| Crystal | Space group | Case | Functional | Remark | Result | experimental value |
|---|---|---|---|---|---|---|
| tungsten disilicide | P63/mmc | - | HSE06+D3 | - | formation energy per atom -0.01 eV per atom | WSi2 (I4/mmm): formation enthalpy -22.4 kcal/mol, or -0.324 eV/atom (298 K) |
| BaPbSn2O6 | R3 | - | DD-r2SCANH with spin-orbit coupling | - | energy by which the lowest direct gap exceeds the band gap with the DD-r2SCANH functional 0.50 eV | - |
| Cs2NaErF6 double perovskite(100) | - | - | DFT (r2SCAN) | - | γ_surf 0.38 J/m² | - |
| Ba2TaNbO6 | Fm-3m | - | DFT (r2SCAN) | - | calculated band gap E_g 0.00 eV | - |
| MgIn2Se4 | R-3m | - | r2SCAN+rVV10 | - | atomic volume 27.1 A^3/atom | - |
| Zr4NbN5 | I4/m | - | DFT (r2SCAN) | - | magnetic moment per atom 0.00 Bohr magnetons per atom | - |
| LaSiAsP2 | Pna21 | - | DFT (r2SCAN) | - | bulk modulus 65 GPa | - |
| Sb2Te2S | R3m | temperature: 300, bands: hse06, carriers: holes, doping: 19 | perturbation theory (r2SCAN) | - | ε_∞ (AMSET input) 28.0 | - |
| BaSiC | P2 | - | DFT (r2SCAN) | - | formation energy per atom -0.23 eV per atom | - |
| MoRuGe | F-43m | - | DFT (r2SCAN) | - | magnetic moment per atom 0.00 Bohr magnetons per atom | - |
| KIn3Cl6(201) | Pmc21 | - | r2SCAN+rVV10 | perhaps lowered by a distortion | γ_surf 0.08 J/m² | - |
| ScSbSe3 | P63/m | carriers: electrons | hybrid DFT (HSE06) | - | minimum direct CB1–CB2 splitting near the CBM (HSE06, up to 5 eV) 0.01 eV; HSE06-calculated limited DOS effective mass of electrons 1.21 m₀ | - |